Formula & Case & Method & Remark & Result \\
\hline
reaction Al(CH3)3* → Al(CH3)2* + CH3* on Al/Sc-terminated Al3Sc(111) precovered with 8.6 Cl per nm² & 1.16 nm² cell & harmonic transition-state theory on rev-vdW-DF2 & this method missed its lab check on clean surfaces' barriers; may be too fast, as any rise to the separated fragments isn't counted & log₁₀ of the forward rate constant kf (s⁻¹) at 200 °C -1.3; log₁₀ of the forward rate constant kf (s⁻¹) at 300 °C 0.8; log₁₀ of the forward rate constant kf (s⁻¹) at 400 °C 2.2; log10(sr) at 300 °C, with sr the reactive sticking coefficient without blocking by the layer -12.1 \\
clean monoclinic ZrO2(-111) slab & C atom (bonded to H and 2 C) of intact adsorbed acetylacetone (enol), coverage 0.75 per nm² & r2SCAN ΔSCF on r2SCAN+rVV10 geometries & not checked against measurements; at best metastable, as a reacted form is lower & C 1s BE shift (ref. C bound to H and 2 C in Hacac vapor) -1.49 eV; initial-state part of the C 1s shift (relative to C bonded to H and 2 C in gaseous Hacac) -0.03 eV; final-state (screening) part of the C 1s shift (relative to C bonded to H and 2 C in gaseous Hacac) -1.46 eV \\